Simulation summary

When perovskite-type SrHfO₃ ((001) film, biaxial ε_∥ = +2%, SG Pnma, pc axes a ≤ b, monodomain, 0 K, const. strain) is calculated with DFT (LDA) (remark: not checked against measurements), the smallest principal component of the static permittivity tensor is 26.2, the median eigenvalue of the static permittivity tensor ε_s is 31.7 and the largest principal static dielectric constant is 42.4.

We ran PBEsol ΔSCF on r2SCAN+rVV10 geometries on a surface Mo atom (bonded to 10 Mo, and to N of the adsorbate; 0.1 Å above the adsorbate-free surface's top heavy atom) beside intact adsorbed NMe3 on pristine Mo(110) (at a coverage of 0.89/nm²) (remark: its lab check passed, but had no case like this) and found that its Mo 3d5/2 core-level binding energy relative to E_F (calibrated against one experimental peak) is 227.81 eV and its ΔE_B(Mo 3d5/2) relative to the substrate line is -0.09 eV.